Simulation summary

| Compound | Symmetry | Functional | Remark | Result |
|---|---|---|---|---|
| Sm4EuNi3C | Pmmn | r2SCAN | 4f moments left out | total magnetic moment per atom 0.0 μ_B/atom |
| cesium cobalt nitride (Cs₂CoN) | I4/mcm, No. 140 | r2SCAN | - | volume 36 Å³ per atom |
| scandium iridium sulfide (ScIrS₃) | R3̄, No. 148 | r²SCAN+rVV10 | - | formation energy -1.3 eV atom⁻¹ |
| SrSeS2 | P-421m | r²SCAN+rVV10 | - | mass density 4.18 g/cm^3; formation energy with respect to competing phases 27 meV atom⁻¹; atomization energy per atom 3.92 eV atom⁻¹ |
| scandium titanium manganese phosphide (Sc₃TiMnP₅) | P3m1, No. 156 | r²SCAN+rVV10 | - | formation energy -1.4 eV atom⁻¹ |
| PrH3 | Pmmn | r2SCAN | 4f moments left out | total magnetic moment per atom 0.0 μ_B/atom |
| magnesium chromium sulfide (Mg₂Cr₂S₅) | C2/m, No. 12 | r²SCAN+rVV10 | - | formation energy -1.3 eV atom⁻¹ |
| K2LiSb3O9 | Pnn2 | HSE06 | - | total magnetic moment per atom 0.0 μ_B/atom |
| α-CrF4 | P42/mnm | r²SCAN+U+rVV10 | - | total magnetic moment per atom 0.0 μ_B/atom |
| Y2IrO5 | C2/m | r2SCAN | - | volume 13 Å³ per atom |
| Mg2VO3 | Fddd | HSE06 | - | largest site-resolved magnetic moment 2.19 μ_B; μ_0M_s 0.00 T; energy change from FM to the most stable non-FM ordering -209 meV per magnetic atom |
| intermetallic MoMnCo₂ | P3m1, No. 156 | r2SCAN | - | total magnetic moment per atom 0.0 μ_B/atom |
| GeWO₅ | P2₁, No. 4 | r²SCAN+rVV10 | - | calculated bandgap 1.8 eV |
| Sr₂Sb₂Te₃ | C2/c, No. 15 | rev-vdW-DF2 | - | volume 37 Å³ per atom |
| lutetium copper oxide (LuCu₂O₄) | I4₁/a, No. 88 | r²SCAN+U | - | shear modulus 77 GPa; E 202 GPa |
| yttrium gold ruthenium oxide (YAuRu₂O₆) | P1̄, No. 2 | r2SCAN | - | formation energy -1.6 eV atom⁻¹ |